{"compound": "2H-SnS2", "space_group": "P-3m1", "system": "-3% isotropic strain within the (0001) plane", "method": "LDA (VWN)", "electron effective mass [m_e]": 0.36}
{"compound": "InAl2AsSb2", "space_group": "I-4m2", "method": "DFT (PBEsol)", "electron effective mass [m_e]": 0.04}
{"compound": "InSc2N3", "space_group": "I4/mmm", "method": "DFT-LDA", "remark": "doubtful", "electron effective mass [m_e]": 0.26}
{"compound": "tetragonal MgF2", "system": "uniaxial [001] strain of -2%", "method": "PBE+D3(BJ)", "electron effective mass [m_e]": 0.53}
{"compound": "ZnLiF3", "space_group": "Pm-3m", "method": "DFT (r2SCAN)", "electron effective mass [m_e]": 0.53}
{"compound": "CdZnSSe", "space_group": "R3m", "method": "PW91", "electron effective mass [m_e]": 0.10}
{"compound": "antifluorite K2Te", "method": "DFT (PBE)", "electron effective mass [m_e]": 0.30}
{"compound": "GaBP2", "space_group": "R3m", "method": "DFT (PBEsol)", "electron effective mass [m_e]": 0.31}
{"compound": "half-Heusler NiScSb", "system": "10 GPa", "method": "LDA (VWN)", "electron effective mass [m_e]": 0.78}
{"compound": "GaInN2", "space_group": "P3m1", "system": "+2.4% equibiaxial strain in (0001), other strain components zero", "method": "DFT (PBE)", "remark": "doubtful: the gap is so narrow that the bands may be inverted", "electron effective mass [m_e]": 0.04}
{"compound": "InB3N4", "space_group": "P-43m", "system": "-0.75% isotropic strain within the (001) plane", "method": "DFT (PBE)", "electron effective mass [m_e]": 0.91}
{"compound": "zinc-blende BP", "space_group": "F-43m", "system": "-2.4% biaxial strain in the (001) plane", "lab value": "unstrained BP (zincblende, F-43m): electron mass 0.67 m_e (300 K)", "method": "DFT (r2SCAN)", "electron effective mass [m_e]": 0.31}
{"compound": "CaC2", "space_group": "I4/mmm", "system": "15 GPa", "method": "DFT (PBEsol)", "remark": "doubtful: the gap is so narrow that the bands may be inverted", "electron effective mass [m_e]": 0.35}
{"compound": "KCl", "lab value": "electron mass 0.922 m_e (polaron mass, cyclotron resonance)", "method": "r2SCAN+D3(BJ)", "electron effective mass [m_e]": 0.45}
{"compound": "MgZnO2", "space_group": "P-6m2", "system": "-3% biaxial strain in the (0001) plane, other dimensions held", "method": "r2SCAN+D3(BJ)", "electron effective mass [m_e]": 0.29}
{"compound": "antifluorite Li2Te", "method": "DFT (PBE)", "electron effective mass [m_e]": 0.35}